At the rev-vdW-DF2 level, the band of the antisymmetric Si-Cl stretch of Cl bonded to Si (one mode per cell) at the reacting site after the step O-H* + SiHCl3 → O-SiHCl2* + HCl on amorphous SiO2 surface with 4.1 OH groups per nm² (cell covering 1.5 square nanometres) (remark: not checked against measurements; one small patch, and a learned potential made the glass; the product may have lower forms) shows an IR band intensity per simulation cell (electric field along the surface normal) of 33 km/mol.
At the HSE06 on r²SCAN geometries level, an O atom (bonded to 1 In, 1 Ga and 2 Zn; 3.81 Å from the defect) at interstitial H (charge -1; as a hydroxyl; nearest metals Zn at 2.4 Å, Zn at 2.5 Å, Zn at 2.7 Å, In at 3.2 Å and Ga at 3.3 Å) in reduced-density amorphous InGaZnO4 (ρ = 5.53 g cm⁻³) (remark: such values missed their lab check; a learned potential made the glass; it may ionize in a larger cell; metals trap two of the electrons, and in HSE06 such forms are almost never as stable as charge +1; includes a lasting rearrangement of the glass) shows a ¹⁷O C_Q of -2.64 MHz.